| Formula | Case | Method | Remark | Shortest Ta-Ta distance within the cluster [Å] | Shortest distance to a surface O atom [Å] | Net Bader charge on the cluster [e] | Net Hirshfeld spin moment on the cluster [μB] | Adhesion energy against the free cluster frozen in this shape (positive if bound) [eV] |
|---|---|---|---|---|---|---|---|---|
| cluster of 5 Ta atoms on the clean rutile TiO₂(110) surface | lowest flat-lying form | r2SCAN+rVV10 | depends on the slab's thickness | 2.55 | 1.98 | 4.50 | 1.9 | 17.75 |